Simulation summary

Q: What does transition-state theory on rev-vdW-DF2//r²SCAN+rVV10 give for the reaction Hf(NEtMe)4 → C12H31HfN4* + H* (by C-H scission; Hf(NEtMe)4 = tetrakis(ethylmethylamido)hafnium) at a full inhibitor layer of acetic acid (bound by AcOH → C2H3O2* + ½ H2; 6.7 per nm²), less one molecule per cell, on Cu (111), bare (A = 1.48 nm², P = 10 Pa) (remark: not checked against measurements; a product has no bond to the surface, and might desorb; an unconfirmed saddle; the inhibitors move aside, over an unknown barrier; with estimated vibrations)?
A: The log10 kr (reverse reaction, kr in s⁻¹) at 250 °C is 5.4.

Q: What does transition-state theory on r²SCAN+rVV10 give for the reaction O-H* + RuO4 → O* and (RuO4·H)* on O-terminated TiN(111) with 1 ML O on the sites of the next N layer and H on 1/3 of the O atoms (A = 0.93 nm², P = 10 Pa) (remark: this method missed its lab check on sticking probabilities)?
A: The log10 kr (reverse reaction, kr in s⁻¹) at 250 °C is 4.0 and the log10 of the probability of reaction per gas-surface collision at 250 °C is 0.0.

Q: What does transition-state theory on rev-vdW-DF2//r²SCAN+rVV10 give for the reaction TiI4 → TiI3* + I* on Ru (0001), bare (A = 1.01 nm², P = 10 Pa) (remark: this method missed its lab check on sticking probabilities; a lower path may exist; other bonds change too)?
A: The log10 kr (reverse reaction, kr in s⁻¹) at 250 °C is 9.6.

Task: estimate the transition-state theory on rev-vdW-DF2//r²SCAN+rVV10 result for the reaction WCl5 → WCl4* + Cl* at a full inhibitor layer of bis(dimethylamino)dimethylsilane (bound by SiMe2(NMe2)2 → SiC4H12N* + C2H6N*; 1.3 per nm²), less one molecule per cell, on W (110), bare (A = 1.48 nm², P = 10 Pa) (remark: not checked against measurements; from a constrained structure, not a true saddle; other bonds change too; with estimated vibrations).
Answer: log10 kr (reverse reaction, kr in s⁻¹) at 400 °C 5.4

Q: What does transition-state theory on optB88-vdW//r²SCAN+rVV10 give for the reaction HfCl4 → HfCl3* + Cl* at a full inhibitor layer of butanal (bound by butanal → C4H7O* + ½ H2; 5.9 per nm²) on Mo (110), bare (A = 1.54 nm², P = 10 Pa) (remark: not checked against measurements; a product has no bond to the surface, and might desorb; from a constrained structure, not a true saddle; includes a rearrangement of the surface; the top may be a constrained point on the way into the layer; with estimated vibrations)?
A: The log10 kr (reverse reaction, kr in s⁻¹) at 250 °C is -0.5.

Q: What does transition-state theory on rev-vdW-DF2//r²SCAN+rVV10 give for the reaction O-H* + Hf(OtBu)4 → O-Hf(OtBu)3* + tBuOH (Hf(OtBu)4 = tetrakis(tert-butoxo)hafnium) on amorphous HfO2 with 6.7 OH per 100 Å² of surface (A = 2.39 nm², P = 10 Pa) (remark: this method missed its lab check on sticking probabilities; includes a surface proton's move; one patch of a glass that a learned potential made)?
A: The log10 kr (reverse reaction, kr in s⁻¹) at 250 °C is 11.4.

Q: What does transition-state theory on optB88-vdW//r²SCAN+rVV10 give for the reaction O-H* + HfCp(NMe2)3 → O-Hf(C5H5)(NMe2)2* + HNMe2 (HfCp(NMe2)3 = (cyclopentadienyl)tris(dimethylamido)hafnium) at a full inhibitor layer of methanesulfonic acid (bound by MeSO3H + OH* → CH3SO3* + H2O; 3.4 per nm²), less one molecule per cell, on amorphous SiO2 with 4.1 OH per 100 Å² of surface (A = 1.45 nm², P = 10 Pa) (remark: not checked against measurements; a spectator ligand has slipped on or left its metal; an unconfirmed saddle; one patch of a glass that a learned potential made; the slab has a lower form; with estimated vibrations)?
A: The log10 kr (reverse reaction, kr in s⁻¹) at 250 °C is 10.6.

Q: What does transition-state theory on rev-vdW-DF2//r²SCAN+rVV10 give for the reaction O-H* + Ru(C6H6)(chd) → O-Ru(C6H6)(chd·H)* (Ru(C6H6)(chd) = (benzene)(1,3-cyclohexadiene)ruthenium) on amorphous Al2O3 with 7.2 OH per 100 Å² of surface (A = 1.11 nm², P = 10 Pa) (remark: this method missed its lab check on sticking probabilities; a lower path may exist; one patch of a glass that a learned potential made; other bonds change too; the slab has a lower form)?
A: The log10 kr (reverse reaction, kr in s⁻¹) at 250 °C is 5.9.